First-principles data

C1 Hf1 N1 Ti3 (Amm2), point defect v_{Ti} (q = 0) (next to 1 C and 2 N), simulation box of 24 atoms by DFT-PBEsol => average outward displacement of the defect's nearest neighbors 0.070 Å, maximum host-atom displacement 0.153 Å
BeCd4Zn3Te8 (Pm), neutral Cd vacancy (site 4 of 4), 32-atom cell by DFT (LDA) => average outward displacement of the defect's nearest neighbors -0.288 Å, maximum host-atom displacement 0.358 Å
Co2 Fe3 Ni1 (P4/mmm), point defect v_{Co} (q = 0), simulation box of 24 atoms by DFT (LDA) => average outward displacement of the defect's nearest neighbors -0.055 Å, maximum host-atom displacement 0.162 Å
GeSi3O8 (Cmmm), neutral Si vacancy (site 2 of 2), 24-atom cell by DFT-r2SCAN => average outward displacement of the defect's nearest neighbors 0.123 Å, maximum host-atom displacement 0.166 Å
Mo1 Se4 W1 (P-6m2), point defect Mo_{W} (q = 0), simulation box of 24 atoms by PBE+D3(BJ) => average outward displacement of the defect's nearest neighbors -0.003 Å, maximum host-atom displacement 0.006 Å
Co1 Ni1 Si4 (Imma), point defect Co_{Ni} (q = 0) (site 1 of 2), simulation box of 24 atoms by DFT-PBE => average outward displacement of the defect's nearest neighbors -0.027 Å, maximum host-atom displacement 0.028 Å
Al1 In1 Sb2 (P-4m2), point defect v_{Al} (q = 0), simulation box of 32 atoms by DFT (LDA) => average outward displacement of the defect's nearest neighbors -0.372 Å, maximum host-atom displacement 0.394 Å
C15 ZrMo₂, point defect Mo_{Zr} (q = 0), simulation box of 24 atoms by DFT-r2SCAN => average outward displacement of the defect's nearest neighbors -0.020 Å, maximum host-atom displacement 0.026 Å
K5AuPAs (P63mc), neutral Au vacancy, 32-atom cell by DFT (LDA) => average outward displacement of the defect's nearest neighbors -0.210 Å, maximum host-atom displacement 0.211 Å
Hf3TiC2N2 (R3m), neutral Hf vacancy (site 3 of 3), 32-atom cell by DFT-r2SCAN => average outward displacement of the defect's nearest neighbors 0.095 Å, maximum host-atom displacement 0.113 Å
Ga1 In3 S1 Se3 (P3m1), point defect v_{S} (q = 0), simulation box of 32 atoms by PBE+D3(BJ) => average outward displacement of the defect's nearest neighbors 0.355 Å, maximum host-atom displacement 0.764 Å
InGa2As3 (P3m1), neutral Ga vacancy (site 2 of 2), 24-atom cell by DFT-PBE => average outward displacement of the defect's nearest neighbors -0.242 Å, maximum host-atom displacement 0.473 Å
InGaN2 (R3m), neutral N vacancy (next to 1 Ga and 3 In), 28-atom cell by DFT-PBEsol => average outward displacement of the defect's nearest neighbors -0.084 Å, maximum host-atom displacement 0.176 Å
TiTaSi4 (F222), neutral Ti-on-Ta antisite, 36-atom cell by DFT-r2SCAN => average outward displacement of the defect's nearest neighbors -0.024 Å, maximum host-atom displacement 0.048 Å
beta-germanium nitride, point defect v_{N} (q = 0) (site 1 of 2), simulation box of 28 atoms by DFT-PBE => average outward displacement of the defect's nearest neighbors -0.101 Å, maximum host-atom displacement 0.102 Å
La1 Y1 (R3m), point defect v_{La} (q = 0) (site 2 of 3), simulation box of 24 atoms by DFT-r2SCAN => average outward displacement of the defect's nearest neighbors 0.001 Å, maximum host-atom displacement 0.056 Å